compound & symmetry & case & functional & remark & result \\
\hline
clean c-TaN(100) with a distorted structure & - & C atom (bonded to 3 H and O) of intact adsorbed MeOH, adsorbed at an areal density of 0.65/nm² & RPBE ΔSCF on r2SCAN+rVV10 geometries & not checked against measurements; the thin slab distorts; the surface is metastable, as it has a lower form; the slab is probably too thin, so it may be 0.4 eV off & core-level C 1s binding-energy shift (relative to C bonded to 3 H and O in gaseous MeOH, after adding the adsorbate-free surface's work function) -1.67 eV \\
t-HfO$_{2}$:Al (P42/nmc) with 18.8% Al on the cation sublattice and 4.69% charge-compensating V_O on the O sublattice & - & 0 GPa, Hf$_{26}$Al$_{6}$O$_{61}$ quasirandom supercell, single configuration & hybrid DFT (HSE06) & the same calculation in r2SCAN+rVV10 missed its lab check; the tetragonal cell is distorted, and is tetragonal only on average & mean static permittivity (at fixed strain) 23.3; lowest principal static permittivity (at fixed strain) 17.8; middle principal static permittivity (at fixed strain) 23.2; highest principal static permittivity (at fixed strain) 29.0 \\
gas-phase dissociation Rh(C5Me5)(CO) → Rh(CO) + C5Me5 & - & - & B2GP-PLYP-D3(BJ)//ωB97X-D3(BJ) & not checked against measurements; a ground state's spin is unsure & bond dissociation energy at 0 K 3.31 eV \\
gas-phase reaction SiCl3(OH) → SiCl2(OH) + Cl & - & - & a collision-limit estimate on r2SCAN-D4//PBE0-D3(BJ) & not checked against measurements & log10 of an upper bound on the high-pressure rate constant in s⁻¹ (200 °C) -32.6; log10 of an upper bound on the high-pressure rate constant in s⁻¹ (300 °C) -23.9; log10 of an upper bound on the high-pressure rate constant in s⁻¹ (400 °C) -17.7 \\
gaseous WEtCl5 & - & name: pentachloro(ethyl)tungsten & ωB97X-D3(BJ) & - & W-C distance (center to ligand) 2.127 Å; shortest W-Cl distance (center to ligand) 2.270 Å; longest W-Cl distance (center to ligand) 2.344 Å; smallest C-W-Cl angle 77 degrees; largest C-W-Cl angle 156 degrees; smallest Cl-W-Cl angle 80 degrees \\
a-InGaZnO (In:Ga:Zn = 5:1:6) & - & O atom (neighbours Ga at 1.91 Å (which has 5 O), Zn at 1.94 Å (4 O), In at 2.08 Å (5 O)), quenched sample no. 2, free of defects, convolved with a 1 eV broadening function, energies calibrated on the observed peak of ZnO & r2SCAN with a full core hole & such values missed their lab check; a learned potential made the glass & onset of the O K-edge absorption (where the cross-section reaches 0.25 Mb) 531.15 eV; centroid of the O K-edge absorption (over 528 to 548 eV) 538.54 eV; peak energy of the O K-edge absorption (1st of 3 peaks) 534.4 eV; peak energy of the O K-edge absorption (2nd of 3 peaks) 538.9 eV; peak energy of the O K-edge absorption (3rd of 3 peaks) 546.4 eV \\
alpha-cristobalite SiO$_{2}$ (101) surface, single silanol coverage 4.9 /nm² & - & reaction O-SiH(NMe2)2* + O3 → O-Si(NMe2)2(OOOH)* (oxidant's insertion; following O-H* + SiH(NMe2)3 → O-SiH(NMe2)2* + HNMe2; the grafted Si is bonded to one O of the surface), periodic surface cell, 1.63 nm² & r2SCAN+rVV10 & - & Si-O distance at the transition state (a bond that the reaction forms) 3.52 Å; H-O distance at the transition state (a bond that the reaction forms) 1.37 Å; Si-H distance at the transition state (a bond that the reaction breaks) 1.64 Å; lower bound on the transition state's imaginary frequency 657 cm-1 \\
the reaction Rh(C2H4)2Cp(g) + 18 H2O(g) → Rh(s) + 9 CO2(g) + 49/2 H2(g) & - & - & ωB97M-V with measured sublimation enthalpies & this method missed its lab check & reaction enthalpy at 298 K 6.25 eV \\
gas-phase ion-pair formation e⁻ + iBu → CH3CH(CH)CH3⁺ (rearranged) + H⁻ + e⁻ & - & parent molecule: isobutyl radical & r2SCAN-D4//ωB97X-D3(BJ) & not checked against measurements & thermochemical threshold energy at 0 K 9.42 eV \\
the reaction CH3NC* → CH2NC* + H* on Ni(111) & - & - & harmonic transition-state theory on rev-vdW-DF2 & this method missed its lab check on barriers & log10 of the forward rate constant in s⁻¹ (200 °C) 0.5; log10 of the forward rate constant in s⁻¹ (300 °C) 2.3; log10 of the forward rate constant in s⁻¹ (400 °C) 3.6; log10 of the backward rate constant in s⁻¹ (300 °C, per site at unit coverages) 5.6 \\
HfZrO4 & Pc & vacancy of O, polar orthorhombic phase, Hf and Zr in alternate (001) planes, charge -1, spin 1/2, on the O site with 2 Hf and 2 Zr at a mean 2.19 Å, about C1 symmetry, nucleus: O with 2 Zr at 2.01 to 2.22 Å and 1 Hf at 2.08 Å, 2.22 Å from the atom with the most spin & hybrid DFT (HSE06) & - & principal ¹⁷O hyperfine value (smallest in size) -6.07 MHz; principal ¹⁷O hyperfine value (middle in size) -6.29 MHz; principal ¹⁷O hyperfine value (largest in size) -15.7 MHz; core-polarization part of the isotropic ¹⁷O hyperfine coupling 2.05 MHz \\
clean Si(001)-2×1, with one P atom just under the site & - & reaction AsH3(g) → AsH2* + H* (dissociative adsorption) at the two atoms of one dimer (bare Si and bare Si), 2.36 nm² cell & rev-vdW-DF2//r2SCAN+rVV10 & not checked against measurements & reaction energy (from the separated reactants to the product) -2.30 eV \\
gaseous c-C4H2F4⁺ & - & doublet, rearranged, cation of: 3,3,4,4-tetrafluorocyclobutene & ωB97X-D3(BJ) & - & shortest C-C distance 1.324 Å; shortest C-H distance 1.086 Å; shortest C-F distance 1.283 Å \\
wurtzite ZnO & P6$_{3}$mc & potassium interstitial (K$_{\mathrm{i}}$) & r2SCAN with HSE06 band edges & a lower state may be missing & highest stable charge 1 e; lowest stable charge 0.00 e \\
CH$_{3}$NH(ads) → CH$_{3}$N(ads) + H(ads) on Si-terminated PtSi(011) (axes b < a < c) & - & - & r2SCAN+rVV10//rev-vdW-DF2 & the same calculation in rev-vdW-DF2 missed its lab check & activation barrier from the adsorbed reactant 1.90 eV \\
a single Ru adatom at a B step (with a triangular microfacet), with W in every third site of its edge, of Ru(0001) & - & - & r2SCAN+rVV10 & this method missed its lab check on metal adatoms; the slab's magnetism may be an artefact; the added element's arrangement is assumed & adsorption energy at the step's foot, from the free atom (negative if bound) -5.945 eV \\
isolated neutral Cu–Rb atom pair & - & lowest electronic state obtained, classical binary collision, repulsive part of the potential only, energy in the centre-of-mass frame & scalar-relativistic PBE0 & not checked against measurements & momentum-transfer cross section (at 100 eV) 3.82 Å²; momentum-transfer cross section (at 300 eV) 2.39 Å²; momentum-transfer cross section (at 1000 eV) 1.36 Å²; momentum-transfer cross section (at 3000 eV) 0.705 Å² \\
the reactant complex of the gas-phase reaction C6H5NH2 + Si(O)(OSiH3)2 → Si(OH)(OSiH3)2(NHC6H5) & - & singlet; second reactant: a molecular model of a silanone, which is an Si=O; surface modeled: silica & ωB97M-V//ωB97X-D3(BJ) & not checked against measurements & enthalpy at 298 K relative to the separated reactants -135.8 kJ/mol \\
interstitial O in a stack of amorphous Ta2O5 between TiN(001) electrodes with 5.2 more O per nm² & - & 2.3 Å inside the electrode from interface 1, 8.6×10¹³ per cm² & hybrid DFT (HSE06) & one site in one model; the defect moves or rebonds away from this site; includes a wider rearrangement of the stack; only its sign was checked against measurements & shift of the electron barrier (positive if the effective work function rises) -0.06 eV \\
bare C54-TiSi2(001) & - & full inhibitor layer of acetylacetone (enol) (bound by Hacac → C5H7O2* + H*), 1.57 nm² cell, 2.6 molecules per nm² & r2SCAN+rVV10 & the slab has a lower form & work function 2.82 eV \\
h-BN & - & bromine on the nitrogen site (BrN) & hybrid DFT (HSE06) & - & emission width at 300 K (electron capture at charge +1) 0.74 eV \\
the gas-phase dissociative electron attachment e⁻ + CrO2(OH)2 → CrO2(OH) + OH⁻ & - & - & PBE0-D3(BJ)//ωB97X-D3(BJ) & not checked against measurements; the double hybrid and the other functionals disagree & thermochemical threshold energy at 0 K 1.71 eV \\
gas-phase ion-pair formation e⁻ + Al(nPr)Cl2 → Al(nPr)Cl⁺ + Cl⁻ + e⁻ & - & - & B2GP-PLYP-D3(BJ)//ωB97X-D3(BJ) & not checked against measurements & thermochemical threshold energy at 0 K 8.10 eV \\
OH-terminated amorphous HfO$_{2}$ (6.7 OH nm⁻²) & - & reaction O-H* + Ru(EtCp)(NC4H4) → O-Ru(EtCp)* + pyrrole (Ru(EtCp)(NC4H4) = (ethylcyclopentadienyl)(pyrrolyl)ruthenium), simulation cell cross-section 1.19 nm² & optB88-vdW//r2SCAN+rVV10 & r2SCAN+rVV10 missed its lab check on barriers; one patch of a glass that a learned potential made & activation barrier (from the adsorbed state) 1.56 eV; transition-state energy (relative to the separated reactants) -0.41 eV \\
bare Ir(111) slab & - & S atom (bonded to 3 Ir of the surface) of reacted COS (split into CO (on Ir) and S (on Ir)), adsorbed at an areal density of 0.98/nm² & PBEsol ΔSCF on r2SCAN+rVV10 geometries & its lab check passed, but had no case like this; other products may be lower & core-level S 2p3/2 binding energy (from the Fermi level, calibrated to one measured line) 162.17 eV \\
untwisted (0°) InSe bilayer with AbbA BccB interlayer registry & - & at 4 GPa vertical pressure, sites listed from the bottom up, capitals for anions & optB86b-vdW & not checked against measurements & electrostatic potential step (vacuum above minus below) -15.8 mV; interlayer shear mode of rigid layers 23.7 cm-1; interlayer breathing mode of rigid layers 41.3 cm-1; mean electrostatic potential at the upper layer's atoms minus the lower's -15.7 mV \\
added W atom in a-Ru$_{37}$Ta$_{37}$N$_{26}$ & - & initially placed in the largest voids and relaxed, averaged over sites & DFT (r2SCAN) & not checked against measurements; a learned potential made the glass & solution energy (against bulk W) 1.40 eV \\
single Cu adatom on Cu(111) with a 3:1 Cu:Au mixed surface layer & - & - & DFT-PBEsol & not checked against measurements; the added element's arrangement is assumed & hopping diffusion barrier in the easiest direction 0.271 eV \\
one Mo atom on free-standing monolayer 1H-WSe2 with one W vacancy & - & - & RPBE on r2SCAN+rVV10 geometries & not checked against measurements; a trap on the path costs more to leave; from below, a trap on the path costs more to leave; leaving the opening costs more & barrier to pass through the sheet from where it lands (from above) 0.03 eV; barrier to pass through the sheet from where it lands (from below) 0.03 eV \\
In-Zn-O in the amorphous phase (In:Zn at. ratio 1:1) & - & O atom (bonded to 2 In and 1 Zn; 3.16 Å from the defect) at interstitial H (charge +1; as a hydroxyl; nearest metals Zn at 2.4 Å, In at 2.5 Å, Zn at 2.6 Å, In at 2.6 Å and In at 2.7 Å) & DFT (r2SCAN) & such values missed their lab check; a learned potential made the glass; the sign means little, as η is near 1 & quadrupole coupling C_Q of ¹⁷O -3.74 MHz; field-gradient asymmetry η 0.94 \\
NEt3 adsorbed on amorphous Si2N2O with 1.7 NH2, 3.4 OH and 3.4 NH per nm² & - & coverage 0.85 per nm², intact & HSE06-D3//r2SCAN+rVV10 & not checked against measurements; one small patch, and a learned potential made the glass; the surface is metastable, as it has a lower form & adsorption energy (negative if bound) -0.88 eV \\
amorphous SiOCN with 11% H (modelled as Si40O40N18C10H14) & - & one CH4 molecule, at one cell's bottleneck, in a ring of 11 Si, 2 C, 2 N and 7 O atoms, centred 2.29 Å from the nearest atom of the undisturbed glass, closest contact H to H 1.88 Å & r2SCAN+rVV10 & the glass is a bond-switching model & length of the hop over the barrier 7.1 Å; largest net move of an atom of the glass in the hop over the barrier 0.0 Å; barrier of that single hop from its shallower side (at coarser settings) 0.65 eV; barrier of that single hop from its deeper side (at coarser settings) 0.66 eV \\